Formula	System	Theory	Remark	Result
a-Ga2O3	reaction Ga-O + H2 → Ga-H + H-O of one molecule with one Ga-O bond, representative scissile bond of 1.92 Å, attacked Ga center 5-fold coordinated by O, departing O 3-fold by Ga, angled 113° and 115° from that bond	r2SCAN on r2SCAN+rVV10 geometries	barely checked against measurements; a learned potential made the glass; probably about 0.2 eV too low, to judge by coupled cluster on molecules; the search is unsure in glasses with a metal; reducing the cations instead may be far more favourable; a higher saddle may lie on the way	energy of the transition state with respect to the separated reactants (free molecule and glass) 2.27 eV; transition-state energy above the molecule's lowest state beside the bond 1.53 eV
hexagonal GeO2	fluorine-fluorine pair (FO–FO), charge -1, spin 1/2, about C1 symmetry, nucleus: Ge with 3 O at 1.81 to 1.82 Å and 1 Ge at 2.67 Å, 2.67 Å from the atom with the most spin	HSE06	this charge is never the stable one; the isotropic part lacks core polarization	germanium-73 hyperfine tensor eigenvalue closest to zero -626 MHz; principal HFCC A(⁷³Ge), intermediate in magnitude -627 MHz; largest-magnitude principal value of the ⁷³Ge hyperfine tensor -653 MHz
gas-phase ligand exchange RhCl3 + Si(CH3)3(N(CH3)2) → Rh(N(CH3)2)Cl2 + SiCl(CH3)3	-	transition-state theory with Eckart tunneling on PW6B95-D3(BJ)//ωB97X-D3(BJ)	not checked against measurements; in ωB97M-V at 300 °C it's limited by collisions, so only an upper bound; a ground state's spin is unsure; needs a change of spin, so may be far slower; overstated, as the saddle lies below the reactants	log10 of the singlet-channel high-pressure limiting rate coefficient in cm³ molecule⁻¹ s⁻¹ at 100 °C -9.6; log10 of the singlet-channel high-pressure limiting rate coefficient in cm³ molecule⁻¹ s⁻¹ at 200 °C -9.5; log10 of the singlet-channel high-pressure limiting rate coefficient in cm³ molecule⁻¹ s⁻¹ at 300 °C -9.6; log10 of the singlet-channel high-pressure limiting rate coefficient in cm³ molecule⁻¹ s⁻¹ at 400 °C -10.2
amorphous In-Ga-Zn-O (In:Ga:Zn = 3:1:1)	O atom (of those within 4 Å) whose 1s level changes most at an O vacancy (charge 0)	r2SCAN	such values missed their lab check; a learned potential made the glass; some sites may ionize in a larger cell; some sites aren't minima in HSE06; some sites include a lasting rearrangement of the glass	site-averaged ¹⁷O quadrupolar coupling magnitude abs(C_Q) over 6 sites bonded to 3 In 4.96 MHz; average absolute ¹⁷O quadrupole coupling constant C_Q for the 4 sites where O is bonded to 3 In and 1 Ga 2.49 MHz; magnitude of the ¹⁷O quadrupole coupling constant C_Q (e²qQ/h), mean of 3 sites bonded to 1 In, 1 Ga and 2 Zn 2.81 MHz